With r2SCAN, we obtain for Ba3RaPd2O6 (C2) a density of 7.338 g/cm³, a mean nearest-neighbour (NN) spacing of 2.266 angstrom, a unit-cell edge length a of 5.661 angstrom, a cell length b of 13.39 angstrom, a c-axis length of 5.661 angstrom and a cell angle beta (conventional cell) of 93.11 degrees.
Calculations on CaZn5S4Se2 (P3m1) with PBEsol yield a one-third of the trace of the high-frequency dielectric tensor of 6.128 and an orientationally averaged refractive index in the long-wavelength limit of 2.475.
Calculations on AgYScAl (F-43m) with PBEsol (remark: without LO-TO splitting) yield a maximum zone-center phonon frequency (no LO-TO splitting) of 249 1/cm.
Calculations on Pd2CuAl3 (P-3m1) with PBEsol (remark: without LO-TO splitting) yield a maximum zone-center phonon frequency (no LO-TO splitting) of 296 1/cm.
Calculations on B19 VPt (Pmma) with MGGAC yield a N(E) within ~0.2 eV of EF of 1.017 states/eV per atom and a mean Fermi speed of 3.231 10⁵ m/s.
With AM05, we obtain for Ba2As (Fm-3m) a N(E) within ~0.2 eV of EF of 0.775 states/eV per atom and a mean Fermi speed of 3.572 10⁵ m/s.
Calculations on wurtzite cadmium(II) selenide (P6_3mc) with r2SCAN yield a wavenumber of the lowest-lying optical phonon at the Brillouin zone centre (negative if imaginary) of 33.98 1/cm.
Calculations on Mg5OTe4 (I-4m2) with r2SCAN50 yield a calculated lowest direct bandgap of 5.520 eV.
With optB88-vdW, we obtain for Ti2C (P-3m1) a cell volume per atom of 13.2 Å^3/atom.
With r2SCAN, we obtain for infinite-layer barium cuprate an enthalpy of formation of -1.80 eV/atom.
Calculations on CsTiO6Cl (P312) (+2.4% biaxial strain in the (0001) plane) with PBEsol yield a wavenumber of the lowest-lying optical phonon at the Brillouin zone centre (negative if imaginary) of 12.15 1/cm.
With PBEsol, we obtain for half-Heusler TiPdGe (remark: without LO-TO splitting) a maximum zone-center phonon frequency (no LO-TO splitting) of 249 1/cm.
With PET-OMat-S (machine-learned potential), we obtain for InGaAlAs3 (P63mc) (remark: without LO-TO splitting) a maximum zone-center phonon frequency (no LO-TO splitting) of 350 1/cm.
Calculations on CaRhP (P6_3/mmc) with PBEsol+DMFT yield a calculated energy band gap of 0.00 eV.
With BEEF-vdW, we obtain for ordered InP0.5Sb0.5 (P3m1) a calculated energy band gap of 0.00 eV.
With MACE-MPA-0 (machine-learned potential), we obtain for YScAl4 (F-43m) a Voigt–Reuss–Hill shear modulus of 60.63 GPa, a Hill-averaged Young's modulus of 146.8 GPa, a C11 of 171.3 GPa, a C12 of 41.05 GPa, a C44 of 57.80 GPa and a polycrystalline Poisson's ratio ν (Hill average) of 0.210.
Calculations on Sr3Ag2Mg2P4 (P-3m1) (+1% equibiaxial strain in (10-10)) with PBEsol yield a wavenumber of the lowest-lying optical phonon at the Brillouin zone centre (negative if imaginary) of 54.65 1/cm.
With r2SCAN, we obtain for Pt2B (P63/mmc) a ρ0λ along c of 9.807 10⁻¹⁶ Ω m² and a ΔE (vs. Pnnm phase) of 90.90 meV atom⁻¹.
Calculations on PbSi3 (C2/m) with r2SCAN yield a cell volume per atom of 24.3 Å^3/atom.
With MS2, we obtain for LiHfIrSn (F-43m) a cell volume per atom of 16.3 Å^3/atom.
Calculations on AuAsO2 (P21/m) (+1.6% biaxial strain in the (001) plane, other dimensions held) with r2SCAN (remark: doubtful: this method may have relaxed the cell to another structure than the given one; without LO-TO splitting) yield a maximum zone-center phonon frequency (no LO-TO splitting) of 746 1/cm.
With HSE06, we obtain for MgCdSn2Sb4 (I-4) a cell volume per atom of 34.8 Å^3/atom.
With r2SCAN, we obtain for NbCrCo (Imma) (at 12 gigapascals) a wavenumber of the lowest-lying optical phonon at the Brillouin zone centre (negative if imaginary) of 129.7 1/cm.
Calculations on MgB2SiN4 (I-42m) with PBEsol yield a wavenumber of the lowest-lying optical phonon at the Brillouin zone centre (negative if imaginary) of 378.3 1/cm, a one-third of the trace of the high-frequency dielectric tensor of 4.944, an orientationally averaged refractive index in the long-wavelength limit of 2.224 and a linear birefringence (e-ray index minus o-ray index) of 0.030.